Computed values

* reaction MoCpN(CO)* → MoCpN* + CO* on Mo(110) precovered with 10.7 O per nm², A = 1.12 nm²: rev-vdW-DF2 (remark: this method missed its lab check on clean surfaces' barriers; the layer rearranges into a higher form than its reference, and a lower one may exist; the layer has a lower arrangement that the search missed; the barrier may be far too high, as the path may not begin at the reactant's lowest pose) activation barrier from the adsorbed reactant 1.47 eV
* dissociation of adsorbed CCHCO into adsorbed CCHC and O on Ir(100): rev-vdW-DF2 (remark: this method missed its lab check) activation barrier from the adsorbed reactant 1.25 eV
* scission of surface-bound Al(CH3)Cl2 into surface-bound AlCl2 and CH3 on the Al/Ru termination of RuAl(110): optB88-vdW//rev-vdW-DF2 (remark: the same calculation in rev-vdW-DF2 missed its lab check) activation barrier from the adsorbed reactant 0.36 eV, energy of the transition state relative to the gas-phase reactant -1.75 eV
* surface reaction CF(ad) → C(ad) + F(ad) on Ru(0001) with coadsorbed carbon at 3.9 atoms/nm², A = 1.02 nm²: rev-vdW-DF2 (remark: this method missed its lab check on clean surfaces' barriers; the layer rearranges into a higher form than its reference, and a lower one may exist; the search may have missed a lower arrangement of the layer) activation barrier from the adsorbed reactant 1.34 eV, reverse activation barrier from the separately adsorbed products 1.02 eV, energy of the transition state less that on the clean surface, both relative to the gas 0.85 eV
* Cl loss from adsorbed SiH3Cl to give SiH3* and Cl* on the Ni/Si termination of NiSi(111) after preadsorption of 8.6 CO/nm², A = 1.16 nm²: rev-vdW-DF2 (remark: this method missed its lab check on clean surfaces' barriers; the surface itself rearranges; the barrier may be too high, as the path starts above the reactants' lowest state; the layer rearranges into a higher form than its reference, and a lower one may exist) activation barrier from the adsorbed reactant 2.05 eV
* SiH3Cl(a) → SiH2Cl(a) + H(a) on Si-terminated t-WSi2(112) predosed to a coverage of 8.0 Cl atoms/nm², A = 1.24 nm²: rev-vdW-DF2 (remark: this method missed its lab check on clean surfaces' barriers; the surface itself rearranges; the layer has a lower arrangement that the search missed; the layer rearranges into a higher form than its reference, and a lower one may exist; may include a further rebuilding of the surface) activation barrier from the adsorbed reactant 1.38 eV
* dissociation of adsorbed PF2O into adsorbed PFO and F on Rh(100): r2SCAN+rVV10//rev-vdW-DF2 (remark: the same calculation in rev-vdW-DF2 missed its lab check) activation barrier from the adsorbed reactant 0.97 eV
* reaction Ru(Me-amd)2(CO)2* → Ru(Me-amd)2(CO)* + CO* on Ru/Si-terminated CsCl-type RuSi(110), Me-amd: N,N'-dimethylacetamidinate: optB88-vdW//rev-vdW-DF2 (remark: the same calculation in rev-vdW-DF2 missed its lab check; the barrier may be too low, as DFT didn't follow the whole path) activation barrier from the adsorbed reactant 0.02 eV, energy of the transition state relative to the gas-phase reactant -1.36 eV
* reaction Al(EtCp)(CH3)* → Al(CH3)* + (EtCp)* on Al-terminated NiAl(100): RPBE//rev-vdW-DF2 (remark: an adsorbate's ring lies on the surface, and has nearly left its metal) activation barrier from the adsorbed reactant 0.29 eV
* surface dissociation step SiF3N(CH3)2* + * → SiF2N(CH3)2* + F* on Co/Si-terminated CoSi2(110): RPBE//rev-vdW-DF2 (remark: the saddle is mainly another motion than the bond's breaking; the reactant is unbound in this method, so this means little) activation barrier from the adsorbed reactant 0.77 eV
* reaction Ti(N(CH3)2)Cl2* → Ti(N(CH3)2)Cl* + Cl* on Si/Ti-terminated C54-TiSi2(131) (axes a < b < c): optB88-vdW//rev-vdW-DF2 (remark: the same calculation in rev-vdW-DF2 missed its lab check) activation barrier from the adsorbed reactant 0.85 eV